First-principles data

Crystal, System, Functional, Remark, net Ru gain per ALD cycle at a substrate temperature of 100 °C [atoms/nm²], net Ru gain per ALD cycle at a substrate temperature of 200 °C [atoms/nm²], net Ru gain per ALD cycle at a substrate temperature of 300 °C [atoms/nm²]
"thermal ALD of Ru on Ru(0001) from RuH2(PF3)4, then O2, then CH3OH", "doses: 10 Pa for 2 s then 100 Pa for 10 s then 100 Pa for 10 s, with 5 s purges", a mean-field microkinetic model on RPBE//rev-vdW-DF2 (worse than guessing on published processes), "this model missed its lab check; no growth of Ru, with solid RuO2 favoured; that may be false, as this functional puts deposition too far uphill", 0.00, 0.00, -0.024